{"compound": "Cd3Hg3S5Te", "space_group": "P3m1", "system": "neutral Cd-on-Hg antisite (site 1 of 3), 36-atom cell", "method": "HSEsol", "remark": "doubtful: the run may have ended in a false, metastable or unconverged electronic or spin state", "calculated energy gap between occupied and unoccupied states [eV]": 0.167}
{"compound": "trigonal In3GaAl4P8", "space_group": "P3m1, no. 156", "system": "substitutional Si impurity at the Ga site, 1 in 4", "method": "DFT-HSE06", "calculated energy gap between occupied and unoccupied states [eV]": 0.000}
{"compound": "orthorhombic Pb3SnS2Se2", "space_group": "Cmmm, no. 65", "method": "DFT-r2SCAN", "calculated energy gap between occupied and unoccupied states [eV]": 0.051}
{"compound": "monoclinic Ca2VMnO7", "space_group": "Cm, no. 8", "system": "neutral vacant O site (site 3 of 5), 33-atom cell", "method": "DFT-PBEsol", "calculated energy gap between occupied and unoccupied states [eV]": 0.553}
{"compound": "monoclinic CdZn2O3", "space_group": "Pm, no. 6", "method": "DFT-PBEsol", "calculated energy gap between occupied and unoccupied states [eV]": 0.093}
{"compound": "orthorhombic cesium tetrabromogallate", "space_group": "Pnma, no. 62", "system": "neutral vacant Ga site, 24-atom cell", "method": "DFT-HSE06", "calculated energy gap between occupied and unoccupied states [eV]": 1.695, "net spin magnetic moment per cell [μB]": 1, "highest spin moment of any atom [μB]": 0.428}
{"compound": "epsilon-FeSi", "space_group": "P213", "system": "Ni substituting for Si, 1 in 16", "method": "DFT-PBEsol", "remark": "doubtful: the moment doesn't fit the electron count, so bands are partly filled on this k-mesh", "calculated energy gap between occupied and unoccupied states [eV]": 0.000}
{"compound": "tetragonal Fe2Ge3", "space_group": "P-4c2, no. 116", "system": "neutral vacant Fe site (site 2 of 3), 40-atom cell", "method": "DFT-r2SCAN", "calculated energy gap between occupied and unoccupied states [eV]": 0.043}
{"compound": "trigonal YScAlN3", "space_group": "P3m1, no. 156", "method": "WC", "calculated energy gap between occupied and unoccupied states [eV]": 0.068}
{"compound": "monoclinic In3P2Sb", "space_group": "P21, no. 4", "system": "substitutional Sn impurity at the Sb site, 1 in 4", "method": "DFT-PBEsol", "calculated energy gap between occupied and unoccupied states [eV]": 0.000}
{"compound": "orthorhombic MgCd3Te4", "space_group": "Amm2, no. 38", "system": "substitutional Bi impurity at the Cd site (site 1 of 2), 16.7% Bi", "method": "B1WC", "calculated energy gap between occupied and unoccupied states [eV]": 0.000}
{"compound": "Cd5S3Te2", "space_group": "Cm", "system": "Se substituting for S (site 2 of 3), 1 in 9", "method": "WC", "calculated energy gap between occupied and unoccupied states [eV]": 0.000}
{"compound": "trigonal Sc3GaAl2N6", "space_group": "P3m1, no. 156", "system": "substitutional C impurity at the N site (site 6 of 6), 1 in 18", "method": "DFT-HSE06", "calculated energy gap between occupied and unoccupied states [eV]": 2.154, "net spin magnetic moment per cell [μB]": 1, "highest spin moment of any atom [μB]": 0.355}
{"compound": "cubic Ba2LaFeO6", "space_group": "Fm-3m, no. 225", "system": "neutral vacant O site, 30-atom cell", "method": "DD-RSH-CAM", "remark": "not the ground state", "calculated energy gap between occupied and unoccupied states [eV]": 0.000, "net spin magnetic moment per cell [μB]": 11, "highest spin moment of any atom [μB]": 3.824}
{"compound": "triclinic In2Al8As5Sb5", "space_group": "P1, no. 1", "system": "substitutional Ge impurity at the In site (next to 3 As and 1 Sb), 1 in 4", "method": "DFT (LDA)", "calculated energy gap between occupied and unoccupied states [eV]": 0.000}
{"compound": "orthorhombic Sn3Ge2Si3", "space_group": "Pmm2, no. 25", "system": "neutral Sn antisite on the Ge site (site 1 of 2), 32-atom cell", "method": "MS1", "calculated energy gap between occupied and unoccupied states [eV]": 0.000}
{"compound": "monoclinic Li5CuO4", "space_group": "C2/m, no. 12", "method": "HISS", "calculated energy gap between occupied and unoccupied states [eV]": 3.356}
{"compound": "orthorhombic La6Ag6BiSb5", "space_group": "Cmc21, no. 36", "system": "far pair", "method": "AM05", "calculated energy gap between occupied and unoccupied states [eV]": 0.000}
{"compound": "orthorhombic YInZnS3", "space_group": "Cmcm, no. 63", "system": "neutral Y antisite on the Zn site, 36-atom cell", "method": "DFT-HSE06", "calculated energy gap between occupied and unoccupied states [eV]": 0.703, "highest spin moment of any atom [μB]": 0.127}
{"compound": "chalcopyrite cadmium tin diarsenide", "space_group": "I-42d, no. 122", "system": "substitutional Ag impurity at the Sn site, 1 in 8", "method": "DFT-PBEsol", "calculated energy gap between occupied and unoccupied states [eV]": 0.000}
{"compound": "tetragonal K3VO8", "space_group": "I-42m, no. 121", "method": "DFT-HSE06", "calculated energy gap between occupied and unoccupied states [eV]": 3.058}
{"compound": "monoclinic Sr2CuP2O8", "space_group": "C2/m, no. 12", "system": "substitutional Si impurity at the P site, 1 in 4", "method": "DFT-HSE06", "remark": "not the ground state", "calculated energy gap between occupied and unoccupied states [eV]": 1.692, "net spin magnetic moment per cell [μB]": 1, "highest spin moment of any atom [μB]": 0.758}
{"compound": "cubic BaLa2O4", "space_group": "Fd-3m, no. 227", "system": "substitutional Nd impurity at the La site, 1 in 8", "method": "HISS", "calculated energy gap between occupied and unoccupied states [eV]": 5.245, "net spin magnetic moment per cell [μB]": 3, "highest spin moment of any atom [μB]": 2.903}
{"compound": "stannite-type MgCu2SnSe4", "method": "DFT-HSE06", "calculated energy gap between occupied and unoccupied states [eV]": 0.973}
{"compound": "Li2MgSi", "space_group": "F-43m", "method": "optB86b-vdW", "calculated energy gap between occupied and unoccupied states [eV]": 0.146}
{"compound": "monoclinic Ga2Al2AsSb3", "space_group": "Cm, no. 8", "system": "neutral Ga antisite on the Sb site (site 6 of 6), 48-atom cell", "method": "DFT-HSE06", "calculated energy gap between occupied and unoccupied states [eV]": 0.000}
{"compound": "nevskite (BiSe)", "space_group": "P-3m1", "system": "Ta substituting for Bi (site 1 of 3), 1 in 18", "method": "r2SCAN+D3(BJ)", "remark": "doubtful: the moment doesn't fit the electron count, so bands are partly filled on this k-mesh", "calculated energy gap between occupied and unoccupied states [eV]": 0.000}
{"compound": "LaAuS2", "space_group": "R-3m", "system": "Pt substituting for Au, 1 in 7", "method": "DFT-HSE06", "calculated energy gap between occupied and unoccupied states [eV]": 1.551, "net spin magnetic moment per cell [μB]": 1, "highest spin moment of any atom [μB]": 0.567}
{"compound": "SrAl2Te4", "space_group": "Cccm", "system": "neutral Al vacancy, 28-atom cell", "method": "DFT-HSE06", "calculated energy gap between occupied and unoccupied states [eV]": 0.000}
{"compound": "monoclinic Al8P2As3Sb3", "space_group": "Cm, no. 8", "system": "neutral vacant As site (site 2 of 3), 32-atom cell", "method": "vdW-DF2", "calculated energy gap between occupied and unoccupied states [eV]": 0.000}
{"compound": "trigonal Mo8Cr4S8AsSe15", "space_group": "P3m1, no. 156", "method": "DFT-HSE06", "remark": "doubtful: the moment doesn't fit the electron count, so bands are partly filled on this k-mesh", "calculated energy gap between occupied and unoccupied states [eV]": 0.000, "highest spin moment of any atom [μB]": 2.682}
{"compound": "orthorhombic Pb5S3Se2", "space_group": "Fmmm, no. 69", "system": "substitutional As impurity at the S site (site 1 of 2), 1 in 9", "method": "r2SCAN+rVV10", "calculated energy gap between occupied and unoccupied states [eV]": 0.000}